First-principles data

Crystal	System	Functional	Remark	Result
acid hydrolysis of the Si–O bond in SiF3-OGe(OH)3 (a cluster model of SiGe oxide) with aqueous H3O⁺	associative pathway, 3 additional explicit waters, etchant concentration 1 mol/L	PBE0-D3(BJ)/SMD//B3LYP-D4	this method missed its lab check; probably too high, as the hydronium must stay beside the bond	relative Gibbs energy of TS4 (Si-O bond breaking, 25 °C, separated reactants set to zero) 60.6 kJ mol⁻¹; Gibbs energy ΔG of the post-reactive complex relative to the reactants at infinite separation (25 °C) 45.1 kJ mol⁻¹
H3PO4-assisted hydrolysis of the Si–N bond in the silicon nitride cluster model Si(NH2)F2-NHSiH3 in aqueous solution	associative pathway, 3 additional explicit waters, etchant concentration 1 mol/L	LC-ωPBE-D3(BJ)/SMD//B3LYP-D4	this method missed its lab check; in ωB97M-V/SMD it lies below a neighboring minimum, so is no barrier from that side	ΔG‡ of TS4 (H transfer) measured from the separated reactants at 25 °C -67.0 kJ mol⁻¹; Gibbs energy of the seventh transition state relative to the separated reactants (H transfer, 25 °C) -63.6 kJ/mol
oxidative attack of aqueous HO2⁻ on the Ge–H bond of GeF3-H	3 extra explicit H2O, [etchant] = 1 M, multistep oxidation pathway	LC-ωPBE-D3(BJ)/SMD//B3LYP-D4	this method missed its lab check	G(TS4) − G(separated reactants) at 25 °C (TS4 involving 2 H transfers) -8.2 kJ mol⁻¹; free energy of the adduct INT4 relative to the isolated reactants at 25 °C -12.4 kJ mol⁻¹; Gibbs energy of the fifth transition state relative to the separated reactants (H-O forms, Ge-H breaks and O-O breaks, 25 °C) 58.8 kJ/mol; Gibbs energy ΔG of the post-reactive complex relative to the reactants at infinite separation (25 °C) -457.5 kJ mol⁻¹
Si–N bond cleavage in SiH2(NH2)–NHSiH3 (cluster model of H-rich nitride or polysilazane) by HF with H3O⁺ in aqueous solution	3 extra explicit H2O, [preassociated etchant] = 1 M, associative mechanism	LC-ωPBE-D3(BJ)/SMD//B3LYP-D4	this method missed its lab check; in ωB97M-V/SMD it lies below a neighboring minimum, so is no barrier from that side	ΔG‡ of TS4 (H transfer) measured from the separated reactants at 25 °C -75.3 kJ mol⁻¹
aqueous-phase Si–N bond scission via acidic hydrolysis with H3O⁺ at the Si(NH2)2-NH site of a Si(NH2)2NH(SiH2NH)2 ring cluster representing silicon nitride	associative pathway, 3 additional explicit waters, etchant concentration 1 mol/L	ωB97M-V/SMD//B3LYP-D4	this method missed its lab check; in ωB97M-V/SMD it lies below a neighboring minimum, so is no barrier from that side	ΔG‡ of TS4 (H transfer) measured from the separated reactants at 25 °C 10.2 kJ mol⁻¹; ΔG (separated reactants → TS5, H transfer, T = 25 °C) 6.1 kJ mol⁻¹
attack of H3PO4(aq) that breaks the Si–N bond of Si(NH2)F2-N(SiH3)2 (a cluster representing silicon nitride)	associative pathway, 3 additional explicit waters, etchant concentration 1 mol/L	r2SCAN-D4/SMD//B3LYP-D4	this method missed its lab check	ΔG‡ of TS4 (H transfer) measured from the separated reactants at 25 °C -28.4 kJ mol⁻¹; free energy of the adduct INT4 relative to the isolated reactants at 25 °C -32.3 kJ mol⁻¹; ΔG (separated reactants → TS5, H transfer, T = 25 °C) -27.7 kJ mol⁻¹; Gibbs energy change from the separated reactants to the fifth intermediate (adduct) at 25 °C -38.2 kJ mol⁻¹; Gibbs free energy of TS6 (Si-N bond cleavage) relative to the separated reactants at 25 °C -22.8 kJ mol⁻¹; Gibbs energy ΔG of the post-reactive complex relative to the reactants at infinite separation (25 °C) -56.4 kJ mol⁻¹
H3PO4-mediated Si–O bond scission in the SiO2 model cluster SiF3-OSi(OH)3 in water	associative pathway, 3 additional explicit waters, etchant concentration 1 mol/L	LC-ωPBE-D3(BJ)/SMD//B3LYP-D4	this method missed its lab check	ΔG‡ of TS4 (H transfer) measured from the separated reactants at 25 °C 37.0 kJ mol⁻¹; free energy of the adduct INT4 relative to the isolated reactants at 25 °C 35.0 kJ mol⁻¹; ΔG(TS5, Si-O breaking) at 25 °C relative to separated reactants 41.8 kJ mol⁻¹; Gibbs energy ΔG of the post-reactive complex relative to the reactants at infinite separation (25 °C) 11.8 kJ mol⁻¹
aqueous Si-O scission with F⁻ as the etching species (SiF3-OSiH3 cluster for SiO2)	associative pathway, 3 additional explicit waters, etchant concentration 1 mol/L	ωB97M-V/SMD//B3LYP-D4	this method missed its lab check	relative Gibbs energy of TS4 (Si-O bond breaking, 25 °C, separated reactants set to zero) -4.2 kJ mol⁻¹; Gibbs energy ΔG of the post-reactive complex relative to the reactants at infinite separation (25 °C) -23.9 kJ mol⁻¹
the aqueous cleavage of the Si-O bond of SiF3-OSi(OH)3 (a cluster model of SiO2) by HF2⁻ with NH4⁺	3 further explicit waters, etchant at 1 mol/L, its parts already together, associative path	r2SCAN-D4/SMD//B3LYP-D4	this method missed its lab check	relative Gibbs energy of TS4 (Si-O bond breaking, 25 °C, separated reactants set to zero) -27.6 kJ mol⁻¹; Gibbs energy ΔG of the post-reactive complex relative to the reactants at infinite separation (25 °C) -30.9 kJ mol⁻¹
reaction of the HF2⁻ anion with SiH2F–GeH3 (model compound for SiGe) that cleaves the Si–Ge linkage in water	associative pathway, 3 additional explicit waters, etchant concentration 1 mol/L	r2SCAN-D4/SMD//B3LYP-D4	this method missed its lab check; in ωB97M-V/SMD it lies below a neighboring minimum, so is no barrier from that side	G(TS4) − G(separated reactants) at 25 °C (TS4 involving 2 H transfers) 9.8 kJ mol⁻¹
breaking of the Si-N bond by HF2⁻(aq) in SiN_x modeled as the cluster SiF3-NHSi(OH)3	associative pathway, 3 additional explicit waters, etchant concentration 1 mol/L	r2SCAN-D4/SMD//B3LYP-D4	this method missed its lab check	Gibbs energy ΔG of the fourth TS (silicon–nitrogen bond cleavage and hydrogen transfer) relative to the separate reactants at 25 °C -46.7 kJ mol⁻¹; Gibbs energy ΔG of the post-reactive complex relative to the reactants at infinite separation (25 °C) -100.2 kJ mol⁻¹
the aqueous cleavage of the Si-Ge bond of SiF3-GeH3 (a cluster model of SiGe) by F⁻	3 further explicit waters, etchant at 1 mol/L, associative path	r2SCAN-D4/SMD//B3LYP-D4	this method missed its lab check	G(TS4) − G(separated reactants) at 25 °C (TS4 involving 2 H transfers) -9.5 kJ mol⁻¹; Gibbs energy ΔG of the post-reactive complex relative to the reactants at infinite separation (25 °C) -118.4 kJ mol⁻¹
oxidation of the Si–H bond in Si(OH)F2-H by peracetic acid in aqueous solution	3 extra explicit H2O, [etchant] = 1 M, multistep oxidation pathway	LC-ωPBE-D3(BJ)/SMD//B3LYP-D4	this method missed its lab check	Gibbs energy of the fourth transition state relative to the separated reactants (H-O forms, Si-H breaks and O-O breaks, 25 °C) 101.8 kJ/mol; Gibbs energy ΔG of the post-reactive complex relative to the reactants at infinite separation (25 °C) -438.9 kJ mol⁻¹
H3PO4-assisted hydrolysis of the Si–N bond in the silicon nitride cluster model Si(NHSiH3)2F-NHSiH3 in aqueous solution	associative pathway, 3 additional explicit waters, etchant concentration 1 mol/L	PBE0-D3(BJ)/SMD//B3LYP-D4	this method missed its lab check	ΔG (separated reactants → TS4, Si–O bond forms, T = 25 °C) 33.8 kJ mol⁻¹; free energy of the adduct INT4 relative to the isolated reactants at 25 °C 12.0 kJ mol⁻¹; ΔG (separated reactants → TS5, H transfer, T = 25 °C) 9.9 kJ mol⁻¹; Gibbs energy change from the separated reactants to the fifth intermediate (adduct) at 25 °C 0.0 kJ mol⁻¹; Gibbs energy of the sixth transition state relative to the separated reactants (Si-O breaks and H transfer, 25 °C) 39.8 kJ/mol; Gibbs free energy of intermediate 6 (adduct) relative to the separated reactants at 25 °C 12.9 kJ mol⁻¹
reaction of the HF2⁻ anion with Si(OH)F2–OSiH3 (model compound for SiO2) that cleaves the Si–O linkage in water	associative pathway, 3 additional explicit waters, etchant concentration 1 mol/L	DLPNO-CCSD(T)/CBS//B3LYP-D4 plus ωB97M-V/SMD solvation	this method missed its lab check	relative Gibbs energy of TS4 (Si-O bond breaking, 25 °C, separated reactants set to zero) 3.5 kJ mol⁻¹; Gibbs energy ΔG of the post-reactive complex relative to the reactants at infinite separation (25 °C) -19.4 kJ mol⁻¹
reaction of the HF2⁻ anion with SiF3–OSi(OH)2F (model compound for SiO2) that cleaves the Si–O linkage in water	associative pathway, 3 additional explicit waters, etchant concentration 1 mol/L	PBE0-D3(BJ)/SMD//B3LYP-D4	this method missed its lab check	relative Gibbs energy of TS4 (Si-O bond breaking, 25 °C, separated reactants set to zero) -27.6 kJ mol⁻¹; Gibbs energy ΔG of the post-reactive complex relative to the reactants at infinite separation (25 °C) -45.6 kJ mol⁻¹
the aqueous cleavage of the Si-N bond of Si(NH2)3-N(SiH3)2 (a cluster model of silicon nitride) by water (helped by H2SO4)	3 further explicit waters, etchant at 1 mol/L, its parts already together, associative path	LC-ωPBE-D3(BJ)/SMD//B3LYP-D4	this method missed its lab check	relative Gibbs energy of TS4 (Si-N bond breaking, 25 °C, separated reactants set to zero) -39.1 kJ mol⁻¹; Gibbs energy ΔG of the post-reactive complex relative to the reactants at infinite separation (25 °C) -134.7 kJ mol⁻¹
aqueous cleavage of the Sn-O bond of Sn(CH3)(OH)2-OSn(OH)2CH3 (a cluster model of a tin-oxo resist) by oxalic acid	explicit solvation by 3 further H2O, 1 mol dm⁻³ etchant, mechanism in which the metal first coordinates the new ligand	PBE0-D3(BJ)/SMD//B3LYP-D4	this method missed its lab check; includes the metal's uptake of water; the metal may hold too few waters; forms with a further bridge, which can be much lower, were left out	relative Gibbs energy of TS4 (Sn-O bond breaking, 25 °C, separated reactants set to zero) -30.0 kJ mol⁻¹; Gibbs energy ΔG of the post-reactive complex relative to the reactants at infinite separation (25 °C) -48.7 kJ mol⁻¹
reaction of the H2F3⁻ anion with SiF3–OSiH3 (model compound for SiO2) that cleaves the Si–O linkage in water	associative pathway, 3 additional explicit waters, etchant concentration 1 mol/L	PBE0-D3(BJ)/SMD//B3LYP-D4	this method missed its lab check	relative Gibbs energy of TS4 (Si-O bond breaking, 25 °C, separated reactants set to zero) -6.4 kJ mol⁻¹; Gibbs energy ΔG of the post-reactive complex relative to the reactants at infinite separation (25 °C) -26.8 kJ mol⁻¹
Si–O bond cleavage in the silicon oxynitride cluster model Si(OSiH3)2(NH2)-OSiH3 by HF together with H3O⁺ in aqueous solution	3 extra explicit H2O, [preassociated etchant] = 1 M, associative mechanism	LC-ωPBE-D3(BJ)/SMD//B3LYP-D4	this method missed its lab check	relative Gibbs energy of TS4 (Si-O bond breaking, 25 °C, separated reactants set to zero) -8.6 kJ mol⁻¹; Gibbs energy ΔG of the post-reactive complex relative to the reactants at infinite separation (25 °C) -28.9 kJ mol⁻¹
Si–Si bond rupture in aqueous medium with F⁻ as the etching species (silicon represented by the cluster SiHF2–SiH3)	associative pathway, 3 additional explicit waters, etchant concentration 1 mol/L	DLPNO-CCSD(T)/CBS//B3LYP-D4 plus ωB97M-V/SMD solvation	this method missed its lab check; in ωB97M-V/SMD it lies below a neighboring minimum, so is no barrier from that side	G(TS4) − G(separated reactants) at 25 °C (TS4 involving 2 H transfers) 37.3 kJ mol⁻¹
attack of HF(aq) that breaks the Si–N bond of Si(NH2)2(OH)-NHSiH3 (a cluster representing silicon nitride)	associative pathway, 3 additional explicit waters, etchant concentration 1 mol/L	DLPNO-CCSD(T)/CBS//B3LYP-D4 plus ωB97M-V/SMD solvation	this method missed its lab check	ΔG (separated reactants → TS4, Si–F bond forms, T = 25 °C) -4.2 kJ mol⁻¹; free energy of the adduct INT4 relative to the isolated reactants at 25 °C -63.5 kJ mol⁻¹; Gibbs energy change from the separated reactants to the fifth intermediate (adduct) at 25 °C -13.6 kJ mol⁻¹; Gibbs energy of the sixth transition state relative to the separated reactants (H transfer, 25 °C) -6.6 kJ/mol; Gibbs free energy of intermediate 6 (adduct) relative to the separated reactants at 25 °C -7.5 kJ mol⁻¹; Gibbs energy ΔG of the post-reactive complex relative to the reactants at infinite separation (25 °C) -87.6 kJ mol⁻¹
Zr-O bond breaking by HF(aq) plus H3O⁺(aq) in ZrO2 modeled as a Zr(OH)2F-OZr(OH)3 cluster	microsolvated by 3 additional H2O, c(preassociated etchant) = 1 mol/L, entering ligand first adds to the metal center	ωB97M-V/C-PCM//B3LYP-D4	this method missed its lab check; includes the metal's uptake of water; the metal may hold too few waters; forms with a further bridge, which can be much lower, were left out	relative Gibbs energy of TS4 (Zr-O bond breaking, 25 °C, separated reactants set to zero) -151.5 kJ mol⁻¹; Gibbs energy ΔG of the post-reactive complex relative to the reactants at infinite separation (25 °C) -185.3 kJ mol⁻¹
H3PO4-mediated Y–O bond scission in the Y2O3 model cluster Y(OH)F(H2O)-OY(OH)2(H2O) in water	explicit solvation by 3 further H2O, 1 mol dm⁻³ etchant, mechanism in which the metal first coordinates the new ligand	LC-ωPBE-D3(BJ)/SMD//B3LYP-D4	this method missed its lab check; the vibrations don't confirm a saddle; includes the metal's uptake of water; the metal may hold too few waters; forms with a further bridge, which can be much lower, were left out	relative Gibbs energy of TS4 (Y-O bond breaking, 25 °C, separated reactants set to zero) -135.4 kJ mol⁻¹
Si–O bond cleavage in the silicon oxynitride cluster model Si(NH2)2(OH)-OSiH3 by HF together with H3O⁺ in aqueous solution	3 extra explicit H2O, [preassociated etchant] = 1 M, associative mechanism	r2SCAN-D4/SMD//B3LYP-D4	this method missed its lab check; in ωB97M-V/SMD it lies below a neighboring minimum, so is no barrier from that side	G(TS4) − G(separated reactants) at 25 °C (TS4 involving 2 H transfers) -92.2 kJ mol⁻¹; ΔG (separated reactants → TS5, H transfer, T = 25 °C) -89.6 kJ mol⁻¹
hydrolytic silicon–silicon bond rupture facilitated by ethane-1,2-diamine in a SiH2(SiH3)-SiH3 cluster representing silicon in aqueous medium	associative pathway, 3 additional explicit waters, etchant concentration 1 mol/L	r2SCAN-D4/SMD//B3LYP-D4	this method missed its lab check	ΔG‡ of TS4 (H transfer) measured from the separated reactants at 25 °C 51.6 kJ mol⁻¹; Gibbs energy ΔG of the post-reactive complex relative to the reactants at infinite separation (25 °C) -40.9 kJ mol⁻¹
Si–N bond scission by aqueous HF/CH3COOH in the SiN_x model cluster Si(NH2)2(OH)-NHSiH3	3 extra explicit H2O, [preassociated etchant] = 1 M, associative mechanism	ωB97M-V/C-PCM//B3LYP-D4	this method missed its lab check	G(TS4) − G(separated reactants) at 25 °C (TS4 involving 2 H transfers) 15.9 kJ mol⁻¹; free energy of the adduct INT4 relative to the isolated reactants at 25 °C -62.2 kJ mol⁻¹; ΔG(TS5, Si-N breaking) at 25 °C relative to separated reactants -48.0 kJ mol⁻¹; Gibbs energy ΔG of the post-reactive complex relative to the reactants at infinite separation (25 °C) -82.5 kJ mol⁻¹
aqueous cleavage of the Si-O bond of SiF3-OSO2OH (a cluster model of SiO2 in sulfuric acid) by F⁻	associative pathway, 3 additional explicit waters, etchant concentration 1 mol/L	r2SCAN-D4/SMD//B3LYP-D4	this method missed its lab check	relative Gibbs energy of TS4 (Si-O bond breaking, 25 °C, separated reactants set to zero) -113.3 kJ mol⁻¹; Gibbs energy ΔG of the post-reactive complex relative to the reactants at infinite separation (25 °C) -143.5 kJ mol⁻¹
the aqueous cleavage of the Si-Si bond of SiH2-SiH2 in the ring SiH2(SiH2)3 (a cluster model of amorphous silicon) by F⁻	3 further explicit waters, etchant at 1 mol/L, associative path	LC-ωPBE-D3(BJ)/SMD//B3LYP-D4	this method missed its lab check	ΔG‡ of TS4 (H transfer) measured from the separated reactants at 25 °C 62.7 kJ mol⁻¹; Gibbs energy ΔG of the post-reactive complex relative to the reactants at infinite separation (25 °C) -66.7 kJ mol⁻¹
breaking of the Si-N bond by OH⁻(aq) in SiN_x modeled as the cluster Si(NH2)3-NHSi(NH2)3	associative pathway, 3 additional explicit waters, etchant concentration 1 mol/L	r2SCAN-D4/SMD//B3LYP-D4	this method missed its lab check	Gibbs energy of the fourth transition state relative to the separated reactants (Si-N breaks and 2 H transfers, 25 °C) 51.5 kJ/mol; Gibbs energy ΔG of the post-reactive complex relative to the reactants at infinite separation (25 °C) -27.8 kJ mol⁻¹
Ge–O bond scission in Ge(OH)2F-OGe(OH)3, a molecular model of GeO2, via acidic hydrolysis with H3O⁺ in water	associative pathway, 3 additional explicit waters, etchant concentration 1 mol/L	r2SCAN-D4/SMD//B3LYP-D4	this method missed its lab check; probably too high, as the hydronium must stay beside the bond	relative Gibbs energy of TS4 (Ge-O bond breaking, 25 °C, separated reactants set to zero) 42.4 kJ mol⁻¹; Gibbs energy ΔG of the post-reactive complex relative to the reactants at infinite separation (25 °C) 28.6 kJ mol⁻¹
aqueous cleavage of the Si-Si bond of Si(OSiH3)3-SiH3 (a cluster model of silicon under its native oxide) by water	extra explicit H2O: 3, medium: pure water, mechanism: associative	r2SCAN-D4/SMD//B3LYP-D4	this method missed its lab check; in ωB97M-V/SMD it lies below a neighboring minimum, so is no barrier from that side	G(TS4) − G(separated reactants) at 25 °C (TS4 involving 2 H transfers) 64.1 kJ mol⁻¹